First-principles data

We ran DFT-r2SCAN on Rb3LaTe2O9 (P6_3/mmc, #194) and found that its average net Bader charge per Rb atom is 0.87 e, its average net Bader charge per La atom is 2.24 e, its average net Bader charge per Te atom is 3.35 e and its average net Bader charge per O atom is -1.28 e.

We ran DFT-r2SCAN on SmMnSbO (P4/nmm) and found that its average net Bader charge per Sm atom is 2.06 e, its average net Bader charge per Mn atom is 0.62 e, its average net Bader charge per Sb atom is -1.27 e and its average net Bader charge per O atom is -1.40 e.

We ran r2SCAN+U on Sr7Mn4O12 (P2_1/c, #14) and found that its average net Bader charge per Sr atom is 1.58 e, its average net Bader charge per Mn atom is 1.41 e and its average net Bader charge per O atom is -1.39 e.

We ran r2SCAN+rVV10 on Cs3Ag3Sb2 (R-3m, #166) and found that its average net Bader charge per Cs atom is 0.72 e, its average net Bader charge per Ag atom is -0.23 e and its average net Bader charge per Sb atom is -0.74 e.

We ran DFT-r2SCAN on Ba3GaGe3 (Imm2, #44) and found that its average net Bader charge per Ba atom is 1.15 e, its average net Bader charge per Ga atom is -0.32 e and its average net Bader charge per Ge atom is -1.04 e.

We ran DFT-r2SCAN on KNa3RuO5 (C2/m, #12) and found that its average net Bader charge per K atom is 0.84 e, its average net Bader charge per Na atom is 0.87 e, its average net Bader charge per Ru atom is 2.14 e and its average net Bader charge per O atom is -1.12 e.

We ran DFT-r2SCAN on Sr3Au2In (P4/mmm) and found that its average net Bader charge per Sr atom is 1.33 e, its average net Bader charge per Au atom is -1.38 e and its average net Bader charge per In atom is -1.23 e.

When Y3Co4Si4 (I-43m, #217) is calculated with DFT-r2SCAN, the average net Bader charge per Y atom is 1.64 e, the average net Bader charge per Co atom is -0.73 e and the average net Bader charge per Si atom is -0.50 e.

When Na2ScInI6 (R3) is calculated with r2SCAN+rVV10, the average net Bader charge per Na atom is 0.87 e, the average net Bader charge per Sc atom is 1.81 e, the average net Bader charge per In atom is 0.65 e and the average net Bader charge per I atom is -0.70 e.

When In(NH3)2F3 (C2/m, #12) is calculated with r2SCAN+rVV10, the average net Bader charge per In atom is 2.07 e, the average net Bader charge per N atom is -1.23 e, the average net Bader charge per H atom is 0.46 e and the average net Bader charge per F atom is -0.80 e.

When Ca2IrSi (Amm2, #38) is calculated with DFT-r2SCAN, the average net Bader charge per Ca atom is 1.37 e, the average net Bader charge per Ir atom is -2.64 e and the average net Bader charge per Si atom is -0.09 e.

When HgCd3S4 (Pmn2_1, #31) is calculated with r2SCAN+rVV10, the average net Bader charge per Hg atom is 0.60 e, the average net Bader charge per Cd atom is 0.94 e and the average net Bader charge per S atom is -0.85 e.

We ran DFT-r2SCAN on HoHS (P-6m2, #187) and found that its average net Bader charge per Ho atom is 1.89 e, its average net Bader charge per H atom is -0.60 e and its average net Bader charge per S atom is -1.29 e.

When Ba3In2Ga4 (P3m1) is calculated with DFT-r2SCAN, the average net Bader charge per Ba atom is 1.26 e, the average net Bader charge per In atom is -0.57 e and the average net Bader charge per Ga atom is -0.66 e.

We ran DFT-r2SCAN on Mg2ZnO3 (P-3m1) and found that its average net Bader charge per Mg atom is 1.75 e, its average net Bader charge per Zn atom is 1.32 e and its average net Bader charge per O atom is -1.60 e.

We ran r2SCAN+rVV10 on Sr3AsN (Pnma, #62) and found that its average net Bader charge per Sr atom is 1.37 e, its average net Bader charge per As atom is -2.07 e and its average net Bader charge per N atom is -2.04 e.